Crystal & Space group & Method & Result \\
\hline
monoclinic Cd₃In₃P₃SeS₂ & Cm & DFT-HSE06 & average distance between S and its 4 nearest neighbours 2.569 Å; average distance between Se and its 4 nearest neighbours 2.663 Å \\
Cu3TaSe2STe & Cm & DFT-r2SCAN & average distance between S and its 4 nearest neighbours 2.326 Å; average distance between Se and its 4 nearest neighbours 2.460 Å \\
monoclinic yttrium sulfide & C2/m & DFT-r2SCAN & average distance between S and its 4 nearest neighbours 2.748 Å \\
orthorhombic Cd₆Te₅S & I222 & DFT-PBEsol & average distance between S and its 4 nearest neighbours 2.587 Å \\
Mg3SOSe & Cc & DFT-HSE06 & average distance between S and its 4 nearest neighbours 2.434 Å; average distance between O and its 4 nearest neighbours 2.056 Å \\
triclinic PbHg₂MgTe₃S & P1 & DFT-PBEsol & average distance between S and its 4 nearest neighbours 2.620 Å \\
monoclinic AgHg₂InSe₃S & Cm & DFT-r2SCAN & average distance between S and its 4 nearest neighbours 2.547 Å; average distance between Se and its 4 nearest neighbours 2.656 Å \\
monoclinic Mg₈SeSTe₆ & Pm & DFT-HSE06 & average distance between S and its 4 nearest neighbours 2.484 Å; average distance between Se and its 4 nearest neighbours 2.586 Å \\
wurtzite-kesterite Ag₂ZnSiS₄ & - & DFT-PBEsol & average distance between S and its 4 nearest neighbours 2.369 Å \\
monoclinic Mg₂TeS & Pm & DFT-r2SCAN & average distance between S and its 4 nearest neighbours 2.486 Å; average distance between Te and its 4 nearest neighbours 2.773 Å \\
monoclinic Cu₂ZrS₃ & C2/m & DFT-HSE06 & average distance between S and its 4 nearest neighbours 2.451 Å \\
monoclinic Rh₂As₂SeS & P2₁ & DFT-HSE06 & average distance between S and its 4 nearest neighbours 2.402 Å; average distance between Se and its 4 nearest neighbours 2.448 Å \\